DFT results

- orthorhombic LaAuIn$_2$ (Cmcm): GGA-PBE density ρ 9.30 g/cm3, energy relative to competing phases 13 meV atom⁻¹, atomisation energy per atom 3.57 eV/atom, DOS at the Fermi level 0.48 per eV per atom
- NHCl4 (Cm): r²SCAN+D4 density ρ 2.03 g/cm3
- BaRh2P2 (I4/mmm): r²SCAN density ρ 6.78 g/cm3, energy relative to competing phases -95 meV atom⁻¹, atomisation energy per atom 5.04 eV/atom, DOS at the Fermi level 0.65 per eV per atom
- triclinic Rb$_8$As$_2$Te$_9$ (P$\bar{1}$): r²SCAN+rVV10 density ρ 4.59 g/cm3, energy relative to competing phases 35 meV atom⁻¹, atomisation energy per atom 2.71 eV/atom